Computed values

HSE06 on r²SCAN geometries gives an O atom (neighbours Zn at 1.91 Å (which has 4 O), Ga at 1.94 Å (4 O), Zn at 1.95 Å (4 O), Zn at 2.00 Å (3 O); 2.83 Å from the defect) at an O vacancy holding one H (charge +1; as H on metal; the missing O was bonded to 4 Zn; nearest metals Zn at 1.8 Å, Zn at 1.9 Å, Zn at 1.9 Å, Zn at 2.7 Å and Ga at 3.8 Å) in gallium zinc oxide (amorphous, 1 Ga per 5 Zn) (remark: such values missed their lab check; a learned potential made the glass; the sign means little, as η is near 1) an electric quadrupole coupling constant C_Q of the O-17 nucleus of -2.08 MHz and a η (EFG) of 0.98.

r²SCAN-D4//ωB97X-D3(BJ) gives the gas-phase dissociative electron attachment e⁻ + c-C4H7F → C4H7 (SMILES [CH]1CCC1) + F⁻ (parent molecule: fluorocyclobutane) (remark: not checked against measurements) a thermodynamic threshold (T = 0 K) of 1.49 eV.

PBEsol gives polar orthorhombic (Pca21) Hf0.5Zr0.5O2 with Al on 6.25% of the cation sites and compensating vacancies on 1.56% of the O sites ((001) film at -2% biaxial strain, one quasi-random Hf15Zr15Al2O63 cell, single domain, axis 1 the long one and 3 along the polarization as counted from fluorite) (remark: not checked against measurements) a C44 of 71 GPa, a C55 of 75 GPa and a C66 of 119 GPa.

PBEsol gives interstitial N at the asymmetric 52.2° grain boundary (3 -4 0)/(2 -11 10) (Σ75) in bcc Mo (site ranked 1 of 147 from the most stable by a learned potential, 0.67 solute atoms per nm²) (remark: not checked against measurements) a segregation energy E_seg, referenced to the lowest-energy site in bulk Mo (negative means segregation is favorable) of -2.12 eV.

r²SCAN+rVV10 gives a single F adatom on bare NiSi(010), in the setting Pnma, whose b is the shortest axis (remark: probably depends on the cell's size; the thin slab distorts; the surface is metastable, as it has a lower form) an adatom–Si bond length (shortest) at the lowest-barrier diffusion transition state of 1.86 Å, a hTS of the easiest hop (zero at the clean surface's outermost atom) of 1.19 Å, a Bader charge in the transition state (TS) of the easiest hop of -0.91 e and an abs(ms) of the adatom from Hirshfeld partitioning, saddle point of the lowest-barrier hop of 0.00 μB.

HSE06 gives a vanadium dopant on a carbon site in β-SiC a nearest-neighbour V–C distance, charge state +3 of 1.99 Å, a displacement of V from the lattice site in charge state +3 of 1.55 Å, a nearest-neighbour V–C distance, charge state +2 of 2.01 Å, a displacement of V from the lattice site in charge state +2 of 1.49 Å, a nearest-neighbour V–C distance, charge state +1 of 2.12 Å and a displacement of V from the lattice site in charge state +1 of 1.30 Å.

transition-state theory on ωB97M-V//PBE0-D3(BJ) with Lindemann falloff gives the gas-phase reaction Al(CH3CH(CH3)O)Cl2 → AlHCl2 + CH3C(CH3)O (remark: this method missed its lab check on main-group rates; the saddle lies below the separated products) a log10 of the rate coefficient in s⁻¹ at 300 °C with N₂ as bath gas at 100 Pa of 2.0.

r²SCAN with half a core hole gives an O atom (neighbours Ga at 1.82 Å (which has 4 O), Ga at 1.87 Å (5 O), Ga at 1.94 Å (5 O); 3.14 Å from the defect) at an O vacancy (charge +2; the missing O was bonded to 3 Ga; nearest metals Ga at 1.8 Å, Ga at 2.2 Å, Ga at 2.4 Å, Ga at 2.4 Å and Ga at 3.2 Å) in am-Ga₂O₃ (broadening of 1 eV, energy axis shifted so the ZnO peak matches experiment) (remark: such values missed their lab check; a learned potential made the glass; includes a lasting rearrangement of the glass) an oxygen K-edge XAS onset (0.25 Mb cross-section threshold) of 533.00 eV, an O K-edge XAS intensity-weighted average energy (IWAE, 528–548 eV) of 539.47 eV, a 1st peak energy in O K-XANES (of 3 peaks) of 536.5 eV, a hν at the 2nd of 3 O K-edge absorption maxima of 540.8 eV and a photon energy at the 3rd of 3 O K-edge absorption maxima of 543.1 eV.

r²SCAN+rVV10 gives the band of the antisymmetric Hf-O stretch of OH bonded to two Hf (one mode per cell) on a-HfO₂ (6.7 OH/nm²) (slab model with a cell area of 1.2 nm²) (remark: such values missed their lab check in r2SCAN+rVV10; one small patch, and a learned potential made the glass; less sure, as it couples to atoms that were held) an ω_harm of 634 cm^-1.

HSE06 ΔSCF on r²SCAN geometries gives the nearest metal to an H on metal at an O vacancy holding one H (charge +1) in amorphous In-Ga-Zn-O (In:Ga:Zn = 1:3:6) (remark: not checked against measurements; a learned potential made the glass; some sites include a lasting rearrangement of the glass) a 1σ width of the Ga 2p core-level shift (CLS) distribution for the 8 sites where that species is Ga of 0.28 eV.

r²SCAN+rVV10 gives an isolated molybdenum adatom on the (100) surface of copper subjected to 1.5% tensile biaxial strain (remark: this method missed its lab check on metal adatoms) an adatom binding energy relative to the free atom (negative = bound) of -2.699 eV.

HSE06 on r²SCAN+rVV10 geometries predicts that a freestanding (001)-oriented brookite (Pbca) TiO₂ film 2 cation layers thick (Miller indices referred to a 9.2 × 5.4 × 5.1 Å cell, clean surface) (remark: not checked against measurements; the film left that phase as it relaxed, and what it became depends on the search; the k-mesh can miss a band edge) has an ionization energy averaged over both surfaces of 9.48 eV, an electron affinity averaged over both surfaces of 3.99 eV and a calculated bandgap (counting any surface states) of 5.49 eV.

r2SCAN predicts that an O atom (bonded to 2 In and 2 Zn; 2.95 Å from the defect) at an O vacancy holding one H (charge -1; as H on metal; the missing O was bonded to 2 In and 1 Zn; nearest metals Zn at 1.8 Å, In at 2.1 Å, In at 2.3 Å, In at 3.3 Å and In at 3.4 Å) in amorphous In-Ga-Zn-O (In:Ga:Zn = 2:1:3) (remark: such values missed their lab check; a learned potential made the glass; metals trap two of the electrons, and in HSE06 such forms are almost never as stable as charge +1; includes a lasting rearrangement of the glass) has an electric quadrupole coupling constant C_Q of the O-17 nucleus of -1.95 MHz and a η (EFG) of 0.68.

transition-state theory on rev-vdW-DF2 on r²SCAN+rVV10 geometries gives one Cl2 molecule in silicon oxycarbide (amorphous, 9 at% C, 0 at% H, model formula Si₄₂C₁₀O₆₄) (remark: not checked against measurements; the glass is a bond-switching model; for the intact gas, which may also react with the glass; may be too low, as a cell with no path isn't counted; uncertain by an order of magnitude or more; a real film may be far more permeable; in some cells the top is approximate, as no saddle converged) a log10 of the permeation coefficient in mol/(m·s·Pa) (low-pressure limit, 200 °C, median of 4 cells) of -26.8, a log10 of the permeation coefficient in mol/(m·s·Pa) (low-pressure limit, 400 °C, median of 4 cells) of -23.6 and a log10 of the permeation coefficient in mol/(m·s·Pa) (low-pressure limit, 900 °C, median of 4 cells) of -20.1.

r2SCAN gives an In atom (bonded to 5 O; to 6 O without the defect; 2.35 Å from the defect) at an O vacancy holding two H (charge +2; as one H on metal and a hydroxyl; the missing O was bonded to 3 In and 1 Ga; nearest metals Ga at 1.8 Å, In at 2.3 Å, In at 2.3 Å, In at 2.3 Å and In at 3.5 Å) in amorphous In-Ga-Zn-O (In:Ga:Zn = 5:1:3) (remark: not checked against measurements; a learned potential made the glass; without the cell's charged background, about 0.2 eV higher per unit of positive charge; with the core hole its sign may differ) an initial-state In 1s core-level shift (CLS) from the mean In binding energy in the defect-free film of 0.49 eV and a ΔEB(In 1s, initial state) with respect to the same site in the defect-free cell of 0.26 eV.

binary-encounter-Bethe (BEB) theory on Hartree-Fock orbitals with an ωB97M-V threshold predicts that gaseous TaF4(NHtBu) (name: (tert-butylamido)tetrafluorotantalum) (remark: not checked against measurements; Hartree-Fock's electronic state may differ from DFT's) has a total electron-impact ionization cross section at the peak of 18.3 Å² and an electron kinetic energy at the ionisation cross-section peak (E_peak) of 95 eV.

transition-state theory on r²SCAN+rVV10 predicts that the reaction O-[C3H9Si]* + RuCpEt(CO)2 → O-Ru(C5H5)(CO)2* + [C3H9Si]Et (RuCpEt(CO)2 = dicarbonyl(cyclopentadienyl)(ethyl)ruthenium) at a full inhibitor layer of (dimethylamino)trimethylsilane (bound by SiMe3(NMe2) + H* → SiC3H9* + C2H7N; 2.8 per nm²), less one molecule per cell, on amorphous SiO₂ surface with an OH density of 4.1 nm⁻² (10 Pa gas pressure, 1.45 nm² cell) (remark: not checked against measurements; from a constrained structure, not a true saddle; one patch of a glass that a learned potential made; the final products' energy is unknown; the slab has a lower form; with estimated vibrations) has a log10 of the net rate per site in s⁻¹ at 150 °C, for this reaction in the absence of competing ones of -52.2, a log10 of the net rate per site in s⁻¹ at 250 °C, for this reaction in the absence of competing ones of -42.5 and a log10 of the net rate per site in s⁻¹ at 350 °C, for this reaction in the absence of competing ones of -35.9.

LAK on r²SCAN geometries gives a Zn atom (bonded to 4 O; 2.01 Å from the defect) at an O vacancy holding one H (charge -1; as H on metal; the missing O was bonded to 1 Ga and 3 Zn; nearest metals Zn at 1.8 Å, Zn at 1.9 Å, Zn at 2.0 Å, Ga at 3.0 Å and In at 3.3 Å) in am-InGaZnO₄ (remark: such values missed their lab check; a learned potential made the glass; it may ionize in a larger cell; metals trap two of the electrons, and in HSE06 such forms are almost never as stable as charge +1) a QCC C_Q for Zn-67 of 25.5 MHz.

r²SCAN+rVV10//rev-vdW-DF2 predicts that the reaction cyclo[C(CH2CH3)(O)CHCHCHCH]* + O* → cyclo[C(CH2CH3)(O)CHCCHCH]* + OH* on Rh(211) (remark: not checked against measurements; the slab's lower magnetic state isn't used) has a reaction energy with each species adsorbed separately of -0.08 eV.

one-shot HSE06 on r²SCAN+rVV10 orbitals and geometries predicts that a free-standing (110) slab of polar orthorhombic (Pca21) Hf₀.₅Zr₀.₅O₂ with 8 cation layers (polar axis: c, ordering: alternate Hf and Zr planes, adsorbate loading per face: 1 H₂O per 37 Å²) (remark: the same calculation in r2SCAN+rVV10 missed its lab check) has a surface formation energy (mean of both faces, relative to the crystal and free H2O at 0 K) of 0.70 J/m^2 and an E_ads per H₂O on the clean slab (negative if exothermic) of -2.042 eV.

RPBE gives an ordered alloy with scandium at a site fraction x = 1/4 on the aluminum sublattice of AlN (P6₃mc, hexagonal) (wurtzite, charge-neutral Al₃ScN₄ cell, space group P3m1, Sc occupying entire (0001) planes, (10-10)[-12-10] shear with all other stress components relaxed) a true shear stress at a shear strain of 1.4% of 1.36 GPa, a true shear stress at a shear strain of 3.5% of 3.37 GPa, a true shear stress at a shear strain of 7% of 6.50 GPa, a true shear stress at a shear strain of 10.5% of 9.15 GPa, a true shear stress at a shear strain of 14% of 11.2 GPa and a true shear stress at a shear strain of 17.5% of 12.5 GPa.

r2SCAN gives LuNiGa₂ (Cmcm, orthorhombic) (structure optimized with r2SCAN, axes chosen so that b > c > a) a resistivity–mean free path product for transport along a, constant-λ approximation of 11.7 ×10⁻¹⁶ Ω m², a b-axis ρ₀λ figure of merit in the constant-mean-free-path approximation of 19.9 ×10⁻¹⁶ Ω m², a ρ₀λ product along c (constant mean free path approximation) of 21.7 ×10⁻¹⁶ Ω m² and a constant-mean-free-path ρλ (harmonic mean over the three principal axes) of 16.5 ×10⁻¹⁶ Ω m².

scalar-relativistic ωB97M-V gives the helium–chlorine neutral-atom pair in isolation (zero of energy at infinitely separated atoms, lowest electronic state obtained) (remark: not checked against measurements) a pair interaction energy at an interatomic distance of 0.6 Å of 67.65 eV, a pair interaction energy at an interatomic distance of 0.7 Å of 39.97 eV, a pair interaction energy at an interatomic distance of 0.8 Å of 25.16 eV, a pair interaction energy at an interatomic distance of 0.9 Å of 17.06 eV, a pair interaction energy at an interatomic distance of 1 Å of 12.00 eV and a pair interaction energy at an interatomic distance of 1.1 Å of 8.519 eV.

DD-r²SCAN gives Ge on Si's site in Si2N2O (Cmc21) (in its lowest form at each charge) (remark: not checked against measurements) a lowest eigenvalue of the elastic dipole tensor in charge state 0 (positive for lattice expansion) of 3.0 eV, a P2 (q = 0), elastic dipole tensor eigenvalue with P1 ≤ P2 ≤ P3 (positive for expansion) of 4.2 eV and an elastic dipole tensor, max. principal value (q = 0, > 0 for expansion) of 4.7 eV.